Calculated properties

structurally rearranged OH-functionalized amorphous Al2O3 that has adsorbed 1.8 HCl molecules per square nanometer (1.11 nm² slab cell) was studied in r2SCAN+rVV10 (remark: a rebuilt layer, which a real surface needn't reach; one patch of a glass that a learned potential made), where its valence-band maximum (VBM) of the upper half-slab on the absolute vacuum scale equals -6.71 eV and its LUMO level of the upper half of the slab relative to vacuum equals -2.24 eV.